Calculated properties

compound; case; functional; remark; energy barrier [eV]; E(TS) − E(adsorbed products) [eV]
α-cristobalite SiO2(101) with a single-silanol density of 4.9 nm⁻²; "reaction O-Al(iBu)2* → O-AlH(iBu)* + Me2C=CH2 (β-hydride elimination; following O-H* + Al(iBu)3 → O-Al(iBu)2* + isobutane; the grafted Al is bonded to one O and one OH of the surface), 1.63 nm² supercell"; HSE06-D3(BJ)//r²SCAN+rVV10; "not checked against measurements; a higher saddle may lie on the way"; 1.80; 0.58